compound & symmetry & system & method & result & observed \\
\hline
rhombohedral O3PbZr & No. 161 & (11-20) surface & r2SCAN & surface energy γ 1.2 J m⁻² & - \\
As3Ga3InP & No. 31 & H interstitial (H_i) & the study of a defect (r2SCAN+rVV10, against HSE06's band edges) & ΔH_f of the defect at E_F = E_VBM + E_g/2 in its most favorable growth limit 2.04 eV & - \\
PSi & No. 83 & - & r2SCAN & theoretical density 1.95 g/cc; decomposition energy (negative if stable) 20 meV/atom; cohesive energy 4.20 eV atom⁻¹ & PSi (Cmc21): density 2.4 g/cm³ (powder) \\
RbGa4O(OH)3F8 & P1 & - & derived from HSE06, and from the study of self-trapping (r2SCAN, with the carrier's self-interaction removed), with any spin-orbit correction & theoretical bandgap with any SOC correction, minus the depth of the hole polaron level 1.78 eV & - \\
VO(AsO4) & P4/n & neutral O vacancy, O-rich & r2SCAN & defect formation enthalpy ΔH_f 2.1 eV & - \\
In4S5Se & No. 59 & - & r2SCAN+rVV10 & theoretical band gap 0.8 eV & - \\
Sc2Zr2Mn3Fe3Ru2 & P-6m2 & - & r2SCAN & magnetic moment 0.7 Bohr magnetons per atom & - \\
Co11Ga & P4/mmm & - & r2SCAN & theoretical density 8.97 g/cc; decomposition energy (negative if stable) 20 meV/atom; cohesive energy 4.58 eV atom⁻¹; electronic density of states at the Fermi level N(E_F) 0.61 per eV per atom & - \\